First-principles data

[hybrid DFT (HSE06)] RuPtNi3Al5 (space group P4mm): calculated E_g = 0.00 eV